{"compound": "Cs3NbCl8", "space_group": "P6_3mc, hexagonal", "method": "r2SCAN with spin-orbit coupling", "r2SCAN spin splitting at the valence band maximum [meV]": 11, "linear spin-splitting coefficient at the valence band maximum (r2SCAN) [eV Å]": 0.05, "relative weight of the Rashba component in the r2SCAN valence-band-edge spin texture [%]": 100, "fraction of the valence-band-edge spin texture along a single axis (r2SCAN) [%]": 50, "overall weight of one spin axis in the VB-edge spin texture with the r2SCAN meta-GGA [%]": 50}
{"compound": "Sr3As4", "space_group": "Fdd2, orthorhombic", "method": "r2SCAN with spin-orbit coupling", "r2SCAN spin splitting at the valence band maximum [meV]": 1, "r²SCAN spin-splitting energy ΔE at the CBM [meV]": 0.000, "CBM k-linear spin-splitting strength (r2SCAN+SOC) [eV Å]": 0.11, "r2SCAN Rashba fraction of the CBM spin texture [%]": 53, "proportion of conduction band edge spin polarization along one axis, r2SCAN meta-GGA [%]": 100}